DFT results

Q: What does PBEsol give for Pt7Li intermetallic (No. 225)?
A: The ΔE_f is -0.2 eV atom⁻¹.

Task: estimate the PET-OMat-S (machine-learned potential) result for MnFePd6 intermetallic (No. 123).
Answer: ΔE_f -0.2 eV atom⁻¹